Compound, Space group, Case, Theory, Remark, Result, lab value
cubic K2SiF6 (110), -, 8.6 Å film, GGA-PBEsol, -, surface energy 0.19 J/m², -
B11 ZrAg (110), -, 4.9 Å film, r²SCAN, -, density of states within about 0.2 eV of the Fermi level 1.002 states/eV per atom, -
trigonal InGaS2, No. 164, -, PBE+D3(BJ), -, calculated band gap 0.94 eV, -
hexagonal In2GaAlO6, No. 187, "neutral Al-on-In antisite defect, 30-atom cell", PBE0@PBE, -, calculated widest gap near the Fermi level 4.101 eV; calculated gap between filled and empty levels 4.101 eV, -
rhombohedral LiBiO3 (11-20), No. 167, 5.5 Å film, DFT-LDA, -, calculated band gap 0.23 eV, bulk LiBiO3 (Pccn): optical gap 1.8 eV (diffuse reflectance)
monoclinic Ga2AlInO6, No. 8, "Zn atom occupying a Ga lattice site (4-fold site), 1 in 6", GGA-PBEsol, "doubtful: a missing or small moment may come from starting with too little spin, or none", net spin moment of the cell 0.000 μB; largest spin moment on one atom 0.000 μB, -
cubic Ag2O (111), No. 224, 11.1 Å film, PET-MAD-S 1.6 (machine-learned potential), -, surface energy 0.66 J/m², -
trigonal InGaAlAs3 (11-20), No. 156, 4.1 Å film, HSE06@PBE, -, calculated smallest direct gap 2.415 eV, -